First-principles data

| Crystal | System | Functional | Remark | Shortest Y–O bond length [Å] | Longest Y–O bond [Å] | r(Y_surf–Cl_ads) [Å] |
|---|---|---|---|---|---|---|
| hydroxylated bixbyite Y2O3(111) surface with 3.1 bridging OH groups per nm² | surface Y atom (bonded to 6 O, and to Cl of the adsorbate; 1.5 Å below the adsorbate-free surface's top heavy atom; one of 4 alike) beside reacted HfCl4 (split into Cl3Hf (on O and Y) and Cl (on Y)), coverage 0.52 per nm² | r²SCAN+rVV10 | other products may be lower | 2.23 | 2.51 | 3.04 |